| Compound | Space group | Case | Theory | Remark | Result |
|---|---|---|---|---|---|
| hexagonal Ir₃Re | #194 | - | HISS | - | volume 13.9 Å3/atom |
| orthorhombic ordered In₀.₄Al₀.₆P₀.₂As₀.₈ | #44 | - | MACE-MPA-0+D3(BJ) (machine-learned potential) | without LO-TO splitting | highest Γ-point phonon frequency 401 cm-1 |
| monoclinic AlBi₂IS₄ | #12 | - | PET-MAD-S 1.6 (machine-learned potential) | without LO-TO splitting | highest Γ-point phonon frequency 396 cm-1 |
| tetragonal HfIn₅Rh | #123 | pressurized to 0.5 GPa | MACE-MPA-0 (machine-learned potential) | - | volume 22.0 Å3/atom |
| tetragonal Ag₆Ni | #139 | - | AM05 | doubtful: the average over energy may be far from the value at the Fermi level itself, and can even change the other way | electronic density of states near the Fermi level (within about 0.2 eV) 0.443 states/eV per atom |
| tetragonal AlLiSe₄Sn | #82 | - | r²SCAN | - | E_form -0.89 eV/atom |
| Ge2Sn3ZnO6 | P4mm | at 2 GPa | r²SCAN | - | conduction-band effective mass 0.35 mₑ |
| rhombohedral Al₃CuIr₃ | #160 | - | SevenNet-0 (machine-learned potential) | - | E_form -0.25 eV/atom |